DFT results

Mg on Ga's site with added H near the interface of amorphous Al2O3 on amorphous InGaZnO4 (2.3 Å into the amorphous InGaZnO4 from interface 1) was studied in r²SCAN (remark: one site in one model; shallow levels aren't counted; includes a wider rearrangement of the stack), where its stable charge state at the VBM of amorphous InGaZnO4 equals 2 e and its defect charge state with the Fermi level at the conduction band edge of amorphous InGaZnO4 equals 0.00 e.
CaTiO3 in the perovskite structure with 3 La and 3 Al substituting for Ca and Ti, respectively, per 8 f.u. (single quasirandom supercell, lattice fixed at its zero-stress parameters, P1 symmetry, a ≤ b ≤ c in pseudocubic notation, single-domain state at 0 K) was studied in r²SCAN+rVV10 with PBEsol's Born charges and ε∞ (remark: this method missed its lab check; the perovskite cell's tilts and polarity may come from its cation order; the cell is polar, so this may be a frozen ferroelectric's response; r2SCAN+rVV10 overestimates undoped CaTiO3's permittivity), where its min. principal dielectric constant (static) equals 42.3, its middle eigenvalue of ε_static equals 67.4 and its maximum principal static relative permittivity equals 81.6.
Within optB88-vdW//rev-vdW-DF2, atomic F on Mo(111) (remark: the same calculation in rev-vdW-DF2 missed its lab check on binding energies) is found to have a harmonic ΔG_ads at 200 °C, 10 Pa of -4.39 eV, a harmonic ΔG_ads at 300 °C, 10 Pa of -4.19 eV and a harmonic ΔG_ads at 400 °C, 10 Pa of -3.99 eV.
Cu on Hf's site in HfZrO4 in Pc (net spin 3 μB at charge 0 and 2 μB at charge -1) was studied in DD-r²SCAN (remark: the same atoms are lower as another defect; the spin is unsure; such values missed their lab check), where its vertical transition energy for radiative electron capture, initial charge state 0 equals 3.61 eV and its vertical optical ionization energy, electron to the conduction band, initial charge state -1 equals 6.08 eV.
The reaction N-H* + Ru(tmm)(CO)3 → N-Ru(CO)3(tmm·H)* (Ru(tmm)(CO)3 = tricarbonyl(trimethylenemethane)ruthenium) at a full inhibitor layer of butylamine (bound by BuNH2 → C4H11N*; 1.7 per nm²) on amorphous Si3N4 with surface densities of 4.3 NH2 and 4.3 NH per nm² (simulation cell cross-section 1.16 nm²) was studied in optB88-vdW//r²SCAN+rVV10 (remark: not checked against measurements; a higher saddle may lie on the way; an unconfirmed saddle; its edge-sharing tetrahedra may be unusually reactive; one patch of a glass that a learned potential made; the slab has a lower form), where its transition-state energy referenced to the reactants at infinite separation equals 0.26 eV, its activation barrier from the adsorbed state equals 1.24 eV and its change in transition-state energy on inhibition, inhibited minus uninhibited, most favourable site on each surface equals 0.13 eV.
H bound to the Ti vacancy in titanium disilicide in Fddd, orthorhombic (hydrogen with 2 Si and 1 Ti in its coordination shell) was studied in r²SCAN, where its shortest hydrogen-silicon distance equals 1.71 Å, its shortest hydrogen-titanium distance equals 1.85 Å, its distance from H to the nearest occupied ideal Si lattice site equals 1.54 Å and its H displacement from the center of the nearest Ti vacancy equals 1.7 Å.
Fe on Ga's site in β-Ga2O3 in C2/m (on the Ga site with 6 O neighbours at a mean 2.00 Å, net spin 4 μB at charge +1 and 5 μB at charge 0) was studied in r²SCAN (remark: the spin is unsure; from an extrapolated curve; such barriers missed their lab check, and real ones can be far lower), where its Marcus barrier for electron capture in charge state +1 equals 0.66 eV.
Silicon replacing oxygen (SiO) in tetragonal hafnia (chemical potentials referenced to the elemental phases) was studied in rev-vdW-DF2 with HSE06 band edges (remark: an unsure finite-size correction; not checked against measurements), where its ΔH_f (E_F = E_VBM + E_g/2) equals 2.62 eV and its stable charge state q at midgap E_F equals 6 e.
pseudomorphic osmium on silver (111) (3-layer film) was studied in r²SCAN+rVV10, where its work function (WF) equals 5.17 eV, its shortest distance between the first layer and substrate Ag atoms equals 2.87 Å, its net Bader charge per atom of the first layer equals -0.07 e, its absolute Hirshfeld spin moment per atom of the top layer equals 0.00 μ_B and its top-layer d-band center, ε_d − E_F equals -1.56 eV.
Within GGA-PBEsol, columnar-ordered Sc-substituted wurtzite GaN (Sc on 41.7% of cation sites, filled columns parallel to the c axis) (mechanically free, Ga28Sc20N48 cell, homogeneous polarity inversion along the layered hexagonal pathway) is found to have a P_s = ΔP/2 along the c axis of 110.6 μC/cm².
the reaction HCO* → CO* + H* on Si-terminated CoSi2(111) was studied in RPBE//rev-vdW-DF2 (remark: not checked against measurements), where its ΔE of reaction with adsorbates at infinite separation equals -0.71 eV.
SiF2(ads) → SiF(ads) + F(ads) on NiSi(010) (Ni/Si termination, b < a < c) was studied in rev-vdW-DF2, where its length of the breaking F-Si bond in the transition state equals 1.73 Å, its modulus of the imaginary harmonic frequency of the transition structure on a rigid slab equals 74 cm⁻¹, its net Bader charge of the adsorbate at the transition state equals -0.15 e and its ZPE correction to the forward barrier equals -0.02 eV.
Within LDA on r²SCAN+rVV10 geometries, Y_Hf–V_O pair at the 180° (010) DW in polar o-phase Hf0.5Zr0.5O2 (Pca2_1) (unchanged tetragonal pattern, no offset of the polar layers, alternating (001) cation layers, defect complex of charge +1 at (0, 0, 0) and (-0.25, -0.25, 0.25) in the nonpolar parent's unit cell, 3-coordinated O site, one complex per 53 Å² of domain wall) (remark: not checked against measurements; the wall slides freely from some places; uncorrected for its images' field, which can attract the wall) is found to have an E_bind (defect–wall, positive when attractive) of 1.315 eV.
gaseous SiCl(OMe) (name: chloro(methoxo)silicon) was studied in binary-encounter-Bethe (BEB) theory on Hartree-Fock orbitals with an ωB97M-V threshold (remark: not checked against measurements), where its electron collisional ionisation rate coefficient in a Maxwellian plasma with kT_e = 2 eV equals 2.5e-16 m³/s, its electron collisional ionisation rate coefficient in a Maxwellian plasma with kT_e = 3 eV equals 2e-15 m³/s, its electron collisional ionisation rate coefficient in a Maxwellian plasma with kT_e = 5 eV equals 1.3e-14 m³/s and its electron collisional ionisation rate coefficient in a Maxwellian plasma with kT_e = 10 eV equals 7e-14 m³/s.
Within ωB97M-V with measured sublimation enthalpies, the reaction RhF6(g) + 3 [AlH(CH3)2]2(g) → Rh(s) + 1/2 Al(CH3)3(g) + 5 Al(CH3)2F(g) + 1/2 Al(CH3)F2(g) + 3 H2(g) (remark: this method missed its lab check) is found to have an enthalpy of reaction at 298 K of -17.41 eV.
Fluorine replacing oxygen paired with a missing yttrium atom (FO–VY) in cubic yttria in Ia-3, cubic (charge state -2, at the Y site with 6 O neighbors at 2.28 Å) was studied in r²SCAN (remark: such values missed their lab check), where its initial-state O 1s BE shift vs. pristine bulk (one atom, 2.6 Å from defect center) equals -1.13 eV, its initial-state O 1s BE shift vs. pristine bulk (one atom, 2.7 Å from defect center) equals -1.14 eV, its O 1s binding-energy shift from the defect-free crystal in the initial-state approximation (average of 2 atoms 3.1 Å from the defect center) equals -1.25 eV, its initial-state O 1s core-level binding-energy shift relative to the perfect crystal (single atom 3.4 Å from the defect center, lower value of the 2 inequivalent sites at that distance) equals -0.40 eV, its O 1s BE shift vs. defect-free bulk in the initial-state approximation (single atom 3.4 Å from the defect centre, higher-valued of 2 environments at this distance) equals -0.32 eV and its initial-state O 1s core-level binding-energy shift relative to the perfect crystal (single atom 3.7 Å from the defect center, lower value of the 2 inequivalent sites at that distance) equals -0.51 eV.
the reaction Ti(N(CH3)2)Cp(NH)* → Ti(N(CH3)2)(Cp)* + NH* on N/Ti-terminated TiN(100) was studied in RPBE//rev-vdW-DF2, where its reaction barrier measured from the adsorbed reactant equals 2.35 eV.
Within r²SCAN ΔSCF, an O atom (of a hydroxyl; neighbours Zn at 2.00 Å (which has 4 O), Zn at 2.06 Å (4 O), Zn at 2.08 Å (4 O); H at 0.970 Å; 0.97 Å from the defect) at interstitial H (charge -1; as a hydroxyl; nearest metals Zn at 2.4 Å, Ga at 2.5 Å, Zn at 2.5 Å, Zn at 2.5 Å and Ga at 3.0 Å) in Ga-Zn-O in the amorphous phase (Ga:Zn at. ratio 1:2) (remark: a learned potential made the glass; metals trap two of the electrons, and in HSE06 such forms are almost never as stable as charge +1; without the cell's charged background, about 0.2 eV higher per unit of positive charge) is found to have an O 1s core-level binding energy shift relative to the O average in the defect-free film of 1.56 eV.
The reaction O-H* + Ru(acac)3 → O-Ru(acac)2* + Hacac (Ru(acac)3 = tris(acetylacetonato)ruthenium) at a full inhibitor layer of bis(dimethylamino)dimethylsilane (bound by SiMe2(NMe2)2 + H* → SiC4H12N* + C2H7N; 2.1 per nm²), less one molecule per cell, on non-crystalline SiO2 with 4.1 surface OH groups per square nanometer (1.45 nm² supercell, gas pressure 10 Pa) was studied in transition-state theory on rev-vdW-DF2//r²SCAN+rVV10 (remark: not checked against measurements; one patch of a glass that a learned potential made; the reference layer relaxed to a lower form; the slab has a lower form; with estimated vibrations), where its log10(r_net / s⁻¹) per site at 150 °C, competing reactions neglected equals -9.3, its log10(r_net / s⁻¹) per site at 250 °C, competing reactions neglected equals -8.1 and its log10(r_net / s⁻¹) per site at 350 °C, competing reactions neglected equals -7.5.
Within scalar-relativistic MP2, an isolated pair of neutral Cl and Ru atoms (lowest electronic state found, relative to the separate atoms) (remark: not checked against measurements) is found to have a potential energy of interaction with the atoms 1.4 Å apart of 13.65 eV, a potential energy of interaction with the atoms 1.5 Å apart of 7.255 eV, a potential energy of interaction with the atoms 1.6 Å apart of 2.928 eV, a potential energy of interaction with the atoms 1.8 Å apart of -1.644 eV and a potential energy of interaction with the atoms 2 Å apart of -3.266 eV.
Within r²SCAN, BaRh3Pb6 in Cmcm, orthorhombic (structure optimized with r2SCAN, axes chosen so that b > a > c) is found to have a product of bulk resistivity and electron mean free path for current along a, with constant mean free path of 27.0 ×10⁻¹⁶ Ω m², a ρλ along the b axis at constant λ of 135 ×10⁻¹⁶ Ω m², a resistivity–mean free path product for transport along c, constant-λ approximation of 14.0 ×10⁻¹⁶ Ω m² and a constant-mean-free-path ρλ (harmonic mean over the three principal axes) of 25.9 ×10⁻¹⁶ Ω m².
germanium in Fd-3m, cubic ([211] tensile deformation with full transverse and shear relaxation) was studied in r²SCAN (remark: not checked against measurements), where its engineering tensile strain at peak stress equals 20 %.
Si-substituted Hf0.5Zr0.5O2 with the tetragonal P42/nmc structure and an Si cation fraction of 6.25% (coherent with the (001) plane of the polar phase at -3% biaxial strain, in its own most stable orientation, one SQS supercell (Hf15Zr15Si2O64)) was studied in HSE06 on r²SCAN+rVV10 geometries (remark: the same calculation in r2SCAN+rVV10 missed its lab check; the tetragonal cell is distorted, and is tetragonal only on average), where its ΔE vs. polar Pca21 film equals -59.8 meV per formula unit.
Within harmonic transition-state theory on RPBE//rev-vdW-DF2, formation of adsorbed HCl from ScCl* and H*, leaving Sc*, on Al/Sc-terminated Al3Sc(111) (remark: no saddle, and the path may rise further) is found to have a log10 of the forward rate coefficient in s⁻¹ per surface site at 200 °C, for unit coverages of the reactants of -13.8, a log10 of the forward rate coefficient in s⁻¹ per surface site at 300 °C, for unit coverages of the reactants of -8.6, a log10 of the forward rate coefficient in s⁻¹ per surface site at 400 °C, for unit coverages of the reactants of -5.0 and a log10(k_rev/s⁻¹) at 300 °C, per site at unit coverages of 13.1.
Within ωB97M-V//ωB97X-D3(BJ), the electron-impact fragmentation of PI3 gas into the cation PI2⁺ and the atomic anion I⁻ (remark: not checked against measurements) is found to have a thermochemical threshold at 0 K of 7.01 eV.
Vacancy-mediated aluminum diffusion in hafnium mononitride in Fm-3m, cubic (substitutional on the N site, paired with V_N) was studied in optB86b-vdW on r²SCAN geometries (remark: not checked against measurements), where its solute–vacancy binding enthalpy at 0 K (positive when the pair is bound) equals 0.30 eV.
Within PBE0-D4//rev-vdW-DF2, solid Ga(hmds)(C7H13N)H2 (C7H13N has SMILES C1CN2CCC1CC2) (P21/c molecular crystal with 4 formula units in the primitive unit cell) (remark: the same calculation in rev-vdW-DF2 missed its lab check on differences between like compounds) is found to have a static energy of sublimation ΔE_sub, phonons and molecular vibrations excluded of 115.2 kJ mol⁻¹, a sublimation enthalpy at 298 K from the static energy with a −2RT correction of 110.3 kJ mol⁻¹ and a dispersion component (D4) of the static energy of sublimation of 122.7 kJ mol⁻¹.
Within ωB97M-V//ωB97X-D3(BJ), gaseous SiF(OH)3 (name: fluorotrihydroxysilane) is found to have an O 2p character of the vertically ionized orbital of 95 % and an RMS radius of the orbital vacated by vertical ionization of 1.7 Å.
Lithium replacing zinc paired with nitrogen replacing oxygen (LiZn–NO) in IGZO in P2/m, monoclinic (Ga and Zn ordered in rows, charge +3, spin 1/2, on the O site with 2 Ga and 2 Zn at a mean 1.99 Å, about C1 symmetry, nucleus: In with 6 O at 2.08 to 2.24 Å, 3.05 Å from the atom with the most spin) was studied in r²SCAN on HSE06 geometries, where its indium-115 quadrupole coupling constant eQV_zz/h equals 148 MHz and its spin-up minus spin-down electron count in the atom's Voronoi cell equals 0.004 electrons.
Within LAK + Boltzmann transport with a constant mean free path, HP-LaPdSn (r2SCAN-relaxed structure) (remark: not checked against measurements) is found to have a Δρ_⊥/ρ_0 (orbital, averaged over three axes, Bλ = 100 T·nm) of 1.1 %, a Δρ_⊥/ρ_0 (orbital, averaged over three axes, Bλ = 1000 T·nm) of 59 %, an orbital LMR at B × MFP = 100 T nm (mean of three axes) of 0.12 % and an orbital LMR at B × MFP = 1000 T nm (mean of three axes) of 2.3 %.
an isolated pair of neutral O and Cr atoms (lowest electronic state found, spin-unrestricted) was studied in scalar-relativistic r²SCAN, where its ⟨S²⟩ at 0.4 Å equals 0.00, its ⟨S²⟩ at 0.45 Å equals 0.00, its ⟨S²⟩ at 0.5 Å equals 2.00, its ⟨S²⟩ at 0.6 Å equals 2.00, its ⟨S²⟩ at 0.7 Å equals 2.00 and its ⟨S²⟩ at 0.8 Å equals 2.00.
The intrinsic I_2 fault on the (0001) plane in cadmium selenide in P63mc, hexagonal was studied in r²SCAN with an RPA correction, where its fault energy per unit area equals 2.8 mJ/m².